Calculated properties

formula & system & method & remark & result \\
\hline
bare monoclinic ZrO2(-111) & P atom (bonded to 3 H, and to Zr of the surface) of intact adsorbed PH3, coverage 0.75 per nm² & r2SCAN on r2SCAN+rVV10 geometries & - & Bader charge of P (ground state) 1.43 e; Bader charge of P (with the core hole, counting its charge) 0.27 e; adsorbate's gain of Bader electrons with the core hole (which overstates the charge transfer) 0.19 \\
4H-carborundum & $\mathrm{Mg_{Si}}$-$\mathrm{P_{C}}$ associate, 4H polytype, charge -1, on the C site with 4 Si at 1.89 Å and the Si site with 4 C at 1.88 to 1.89 Å, atom: P with 3 Si at 2.12 to 2.13 Å and 1 Mg at 2.32 Å, part of the defect & r²SCAN & - & Bader charge of P (ground state) -1.98 e \\
bare In0.5Ga0.5As(110) & P atom (bonded to 3 H, and to Ga of the surface) of intact adsorbed PH3, coverage 0.69 per nm² & r2SCAN on r2SCAN+rVV10 geometries & the alloy is an ordered stand-in & Bader charge of P (ground state) 1.46 e; Bader charge of P (with the core hole, counting its charge) 0.19 e; adsorbate's gain of Bader electrons with the core hole (which overstates the charge transfer) 0.42 \\
clean (010) face of orthorhombic NiSi (Pnma, shortest axis b) & P atom (bonded to 3 Cl, and to 2 Si of the surface) of intact adsorbed PCl3, adsorbate coverage of 0.89 per nm² & r2SCAN on r2SCAN+rVV10 geometries & the thin slab distorts; the surface is metastable, as it has a lower form; at best metastable, as a reacted form is lower & Bader charge of P (ground state) 0.47 e; Bader charge of P (with the core hole, counting its charge) 0.06 e; adsorbate's gain of Bader electrons with the core hole (which overstates the charge transfer) 0.95 \\
TiN(100) (clean surface) & P atom (in C4H10O3P; bonded to 3 O and C) of reacted BuPO3H2 (split into C4H10O3P (on Ti) and H (on Ti)), adsorbate coverage of 0.56 per nm² & r2SCAN on r2SCAN+rVV10 geometries & other products may be lower; the hole is probably overscreened in this small cell & Bader charge of P (with the core hole, counting its charge) 2.84 e; adsorbate's gain of Bader electrons with the core hole (which overstates the charge transfer) 0.35 \\
substitutional P on the Ru site in amorphous Ru$_{80}$P$_{20}$ & mean of the per-site values & r²SCAN & a learned potential made the glass & Bader charge of P -0.20 e; Bader volume of P 12.9 Å³; magnetic moment of P 0 μB; distance from P to its nearest atom 2.34 Å \\